{"compound": "Rb3Cu2Cl7", "space_group": "Ccce", "method": "r2SCAN+rVV10", "shear modulus [GPa]": 10.6, "Young's modulus [GPa]": 27.6, "Poisson ratio": 0.30, "density [g/cm³]": 3.39, "hydrostatic bulk modulus [GPa]": 22.5, "universal anisotropy index": 1.2}
{"compound": "Y4Sn3", "space_group": "I-43d", "method": "r²SCAN", "shear modulus [GPa]": 38.6, "Young's modulus [GPa]": 96.3, "Poisson ratio": 0.25, "density [g/cm³]": 5.88, "hydrostatic bulk modulus [GPa]": 63.7, "universal anisotropy index": 0.31}
{"compound": "Sc6SiTe2", "space_group": "Pnma", "method": "r²SCAN", "shear modulus [GPa]": 50.1, "Young's modulus [GPa]": 123, "Poisson ratio": 0.23, "density [g/cm³]": 4.47, "hydrostatic bulk modulus [GPa]": 74.6, "universal anisotropy index": 0.23}
{"compound": "Ta4AlC2P", "space_group": "P-6m2", "method": "r²SCAN", "shear modulus [GPa]": 135, "Young's modulus [GPa]": 336, "Poisson ratio": 0.24, "density [g/cm³]": 12, "hydrostatic bulk modulus [GPa]": 216, "universal anisotropy index": 0.51}
{"compound": "NiCuSi", "space_group": "P63/mmc", "method": "r²SCAN", "shear modulus [GPa]": 60.0, "Young's modulus [GPa]": 163, "Poisson ratio": 0.36, "density [g/cm³]": 7.44, "hydrostatic bulk modulus [GPa]": 193, "universal anisotropy index": 0.76}
{"compound": "Ca3Al2P4", "space_group": "Pnnm", "observed": "Ca3Al2P4 (monoclinic, C2/c): density = 2.474 g/cm³ (200 K, calculated from X-ray cell)", "method": "r²SCAN", "shear modulus [GPa]": 39.1, "Young's modulus [GPa]": 95.5, "Poisson ratio": 0.22, "density [g/cm³]": 2.47, "hydrostatic bulk modulus [GPa]": 52.4, "universal anisotropy index": 1.0}
{"compound": "Fe4AlGe", "space_group": "Pmc21", "method": "r²SCAN", "shear modulus [GPa]": 66.6, "Young's modulus [GPa]": 174, "Poisson ratio": 0.31, "density [g/cm³]": 7.20, "hydrostatic bulk modulus [GPa]": 150, "universal anisotropy index": 0.76}
{"compound": "BaPd5Si3", "space_group": "Cmcm", "method": "r²SCAN", "shear modulus [GPa]": 44.5, "Young's modulus [GPa]": 119, "Poisson ratio": 0.34, "density [g/cm³]": 7.80, "hydrostatic bulk modulus [GPa]": 124, "universal anisotropy index": 1.0}
{"compound": "MnInTiSe3", "space_group": "P21/m", "method": "r²SCAN", "shear modulus [GPa]": 17.8, "Young's modulus [GPa]": 44.6, "Poisson ratio": 0.25, "density [g/cm³]": 5.37, "hydrostatic bulk modulus [GPa]": 27.2, "universal anisotropy index": 1.7}
{"compound": "Y2CoNiSn4", "space_group": "Pm", "method": "r²SCAN", "shear modulus [GPa]": 32.4, "Young's modulus [GPa]": 85.9, "Poisson ratio": 0.33, "density [g/cm³]": 7.26, "hydrostatic bulk modulus [GPa]": 80.8, "universal anisotropy index": 0.99}
{"compound": "K2S3O6", "space_group": "Pnma", "observed": "density = 2.304 g/cm³ (orthorhombic)", "method": "r²SCAN", "shear modulus [GPa]": 8.7, "Young's modulus [GPa]": 22.5, "Poisson ratio": 0.30, "density [g/cm³]": 2.33, "hydrostatic bulk modulus [GPa]": 17.7, "universal anisotropy index": 0.56}
{"compound": "BaPdAu", "space_group": "P-6m2", "method": "r²SCAN", "shear modulus [GPa]": 18.6, "Young's modulus [GPa]": 50.1, "Poisson ratio": 0.35, "density [g/cm³]": 8.94, "hydrostatic bulk modulus [GPa]": 52.3, "universal anisotropy index": 0.56}
{"compound": "FeIn2Te3Se", "space_group": "P1", "method": "r2SCAN+rVV10", "shear modulus [GPa]": 15.5, "Young's modulus [GPa]": 39.7, "Poisson ratio": 0.28, "density [g/cm³]": 5.57, "hydrostatic bulk modulus [GPa]": 30.0, "universal anisotropy index": 1.3}
{"compound": "CaPd3P", "space_group": "P4/nmm", "method": "r²SCAN", "shear modulus [GPa]": 41.5, "Young's modulus [GPa]": 111, "Poisson ratio": 0.34, "density [g/cm³]": 7.36, "hydrostatic bulk modulus [GPa]": 115, "universal anisotropy index": 0.29}
{"compound": "Sr2NiCu3Si2", "space_group": "P3m1", "method": "r²SCAN", "shear modulus [GPa]": 37.1, "Young's modulus [GPa]": 95.4, "Poisson ratio": 0.29, "density [g/cm³]": 5.20, "hydrostatic bulk modulus [GPa]": 70.9, "universal anisotropy index": 2.9}
{"compound": "La4C2Cl5", "space_group": "Immm", "method": "r2SCAN+rVV10", "shear modulus [GPa]": 25.5, "Young's modulus [GPa]": 64.7, "Poisson ratio": 0.27, "density [g/cm³]": 4.67, "hydrostatic bulk modulus [GPa]": 46.0, "universal anisotropy index": 0.82}